First-principles data

Compound  Symmetry  Case  Theory  Result
MgTiAuAg  F-43m  -  PBEsol+DMFT  maximum dynamically screened moment of a d shell in the paramagnetic state 0.334 μB; largest instantaneous d-shell magnetic moment 1.786 μB; quasiparticle mass renormalization 1.284
RhAu  Fddd  -  PBEsol+DMFT  maximum dynamically screened moment of a d shell in the paramagnetic state 0.336 μB; largest instantaneous d-shell magnetic moment 1.282 μB; quasiparticle mass renormalization 1.366
Ni2CuAl  I4/mmm  (001) biaxial strain, ε = -1%  PBEsol+DMFT  maximum dynamically screened moment of a d shell in the paramagnetic state 0.029 μB; largest instantaneous d-shell magnetic moment 0.957 μB; quasiparticle mass renormalization 1.224
CuNb2Sb3  P-4m2  -1.5% uniaxial strain along [001]  PBEsol+DMFT  maximum dynamically screened moment of a d shell in the paramagnetic state 0.171 μB; largest instantaneous d-shell magnetic moment 1.765 μB; quasiparticle mass renormalization 1.135
TiB  P21/m  -  PBEsol+DMFT  maximum dynamically screened moment of a d shell in the paramagnetic state 0.092 μB; largest instantaneous d-shell magnetic moment 1.574 μB; quasiparticle mass renormalization 1.138
Nb2C  P-3m1  (10-10) biaxial strain, ε = +0.8%  PBEsol+DMFT  maximum dynamically screened moment of a d shell in the paramagnetic state 0.051 μB; largest instantaneous d-shell magnetic moment 1.683 μB; quasiparticle mass renormalization 1.081
VS2  R-3m  (0001) biaxial strain, ε = -1.6%  PBEsol+DMFT  maximum dynamically screened moment of a d shell in the paramagnetic state 0.338 μB; largest instantaneous d-shell magnetic moment 1.812 μB; quasiparticle mass renormalization 1.339
VZrCrRu  P4mm  cell parameters taken from TaZrCrRu  PBEsol+DMFT  maximum dynamically screened moment of a d shell in the paramagnetic state 0.895 μB; largest instantaneous d-shell magnetic moment 2.303 μB; quasiparticle mass renormalization 1.616
WPt2Ni  I-4m2  -  PBEsol+DMFT  maximum dynamically screened moment of a d shell in the paramagnetic state 0.068 μB; largest instantaneous d-shell magnetic moment 1.038 μB; quasiparticle mass renormalization 1.106
L11 PdAg  R-3m  -  PBEsol+DMFT  maximum dynamically screened moment of a d shell in the paramagnetic state 0.033 μB; largest instantaneous d-shell magnetic moment 0.607 μB; quasiparticle mass renormalization 1.048
TiPtAu  P4/nmm  -  PBEsol+DMFT  maximum dynamically screened moment of a d shell in the paramagnetic state 0.110 μB; largest instantaneous d-shell magnetic moment 1.568 μB; quasiparticle mass renormalization 1.114
MgCdCu2O4  R3m  -  PBEsol+DMFT  maximum dynamically screened moment of a d shell in the paramagnetic state 0.942 μB; largest instantaneous d-shell magnetic moment 0.976 μB